Calculated properties

## SrAg4Si2 (space group Cmmm)
r²SCAN results
mean atoms-in-molecules (AIM) basin volume for Sr: 18.1 Å^3
mean atoms-in-molecules (AIM) basin volume for Ag: 19.7 Å^3
mean atoms-in-molecules (AIM) basin volume for Si: 19.5 Å^3

## tetragonal Ca1 Mn1 O3 (space group I4/mmm, No. 139)
r2SCAN+U results
mean atoms-in-molecules (AIM) basin volume for Ca: 11.0 Å^3
mean atoms-in-molecules (AIM) basin volume for Mn: 6.4 Å^3
mean atoms-in-molecules (AIM) basin volume for O: 11.4 Å^3

## orthorhombic Cu3 Si1 (space group Pmmm, No. 47)
r²SCAN results
mean atoms-in-molecules (AIM) basin volume for Cu: 11.3 Å^3
mean atoms-in-molecules (AIM) basin volume for Si: 13.2 Å^3

## GdMnGe2O7 (space group Cmme)
r2SCAN+U results
mean atoms-in-molecules (AIM) basin volume for Gd: 13.8 Å^3
mean atoms-in-molecules (AIM) basin volume for Mn: 8.6 Å^3
mean atoms-in-molecules (AIM) basin volume for Ge: 7.2 Å^3
mean atoms-in-molecules (AIM) basin volume for O: 12.8 Å^3

## orthorhombic Be1 Br4 Cs2 (space group Pnma, No. 62)
r2SCAN+rVV10 results
mean atoms-in-molecules (AIM) basin volume for Cs: 38.4 Å^3
mean atoms-in-molecules (AIM) basin volume for Be: 2.1 Å^3
mean atoms-in-molecules (AIM) basin volume for Br: 40.6 Å^3

## tetragonal B2 Mg2 Rh5 Ti1 (space group P4/mbm, No. 127)
r²SCAN results
mean atoms-in-molecules (AIM) basin volume for Mg: 5.3 Å^3
mean atoms-in-molecules (AIM) basin volume for Ti: 9.1 Å^3
mean atoms-in-molecules (AIM) basin volume for Rh: 18.9 Å^3
mean atoms-in-molecules (AIM) basin volume for B: 7.5 Å^3

## rhombohedral Ge2 Ru3 Ta2 (space group R3m, No. 160)
r²SCAN results
mean atoms-in-molecules (AIM) basin volume for Ta: 13.8 Å^3
mean atoms-in-molecules (AIM) basin volume for Ru: 17.3 Å^3
mean atoms-in-molecules (AIM) basin volume for Ge: 15.7 Å^3

## orthorhombic Fe1 H6 N2 O4 P1 (space group Pnma, No. 62)
r2SCAN+U results
mean atoms-in-molecules (AIM) basin volume for Fe: 7.7 Å^3
mean atoms-in-molecules (AIM) basin volume for P: 2.8 Å^3
mean atoms-in-molecules (AIM) basin volume for O: 15.3 Å^3
mean atoms-in-molecules (AIM) basin volume for N: 15.1 Å^3
mean atoms-in-molecules (AIM) basin volume for H: 3.4 Å^3

## orthorhombic Cu2 Hf3 Ni1 (space group Cmmm, No. 65)
r²SCAN results
mean atoms-in-molecules (AIM) basin volume for Hf: 14.9 Å^3
mean atoms-in-molecules (AIM) basin volume for Ni: 18.4 Å^3
mean atoms-in-molecules (AIM) basin volume for Cu: 17.5 Å^3

## monoclinic C₁₆H₁₇N₅O₂ (space group Cc, No. 9)
r2SCAN+rVV10 results
mean atoms-in-molecules (AIM) basin volume for C: 9.3 Å^3
mean atoms-in-molecules (AIM) basin volume for H: 6.2 Å^3
mean atoms-in-molecules (AIM) basin volume for O: 18.0 Å^3
mean atoms-in-molecules (AIM) basin volume for N: 12.5 Å^3

## rhombohedral Ba8 S1 Se3 Te4 (space group R-3m, No. 166)
r2SCAN+rVV10 results
mean atoms-in-molecules (AIM) basin volume for Ba: 29.1 Å^3
mean atoms-in-molecules (AIM) basin volume for Te: 54.0 Å^3
mean atoms-in-molecules (AIM) basin volume for Se: 44.7 Å^3
mean atoms-in-molecules (AIM) basin volume for S: 41.2 Å^3

## orthorhombic Co1 Rh2 Sr2 (space group Immm, No. 71)
r²SCAN results
mean atoms-in-molecules (AIM) basin volume for Sr: 19.2 Å^3
mean atoms-in-molecules (AIM) basin volume for Co: 19.6 Å^3
mean atoms-in-molecules (AIM) basin volume for Rh: 26.1 Å^3